Computed values

Within DFT-HSE06, an In vacancy in the interfacial region between Al2O3 and the As-terminated In0.5Ga0.5As(001) substrate (distance 5.4 Å into In0.5Ga0.5As from interface 2, As-terminated (001) lower face of In0.5Ga0.5As meeting Al2O3, site coordinated by 4 As) (remark: one site in one model; a metastable level; this method missed its lab check) is found to have an ET,vert(0→-1) − EV(In0.5Ga0.5As) of 0.28 eV, a Franck-Condon relaxation energy in charge state -1 after the vertical transition from 0 of 0.20 eV, an ET,vert(-1→0) − EV(In0.5Ga0.5As) of -0.10 eV, a Franck-Condon relaxation energy in charge state 0 after the vertical transition from -1 of 0.18 eV and a mass-weighted displacement ΔQ between charge states 0 and -1 of 4.5 amu^½ Å.
V_In near the interface of coherently strained In0.5Ga0.5As on InP(001) (In0.5Ga0.5As side of interface 1, depth 2.2 Å, 4 As first neighbours) was studied in DFT-HSE06 (remark: one site in one model; one charge is only metastable; the defect moves or rebonds away from this site; this method missed its lab check; includes rebonding), where its ET,vert(+2→+1) − EV(In0.5Ga0.5As) equals 0.21 eV, its Franck-Condon relaxation energy in charge state +1 after the vertical transition from +2 equals 0.61 eV and its mass-weighted displacement ΔQ between charge states +2 and +1 equals 7.5 amu^½ Å.